Calculated properties

Crystal	Method	Remark	Result
C adatom on Ru(0001)	DFT (PBEsol)	the same calculation in r2SCAN+rVV10 missed its lab check on barriers	Ea for hopping along the fast-diffusion direction 0.806 eV
single copper adatom on copper (100) with zinc on a quarter of the top-layer lattice sites	RPBE	not checked against measurements; the added element's arrangement is assumed	Ea for hopping along the fast-diffusion direction 0.483 eV; activation energy for adatom exchange with a surface atom 0.590 eV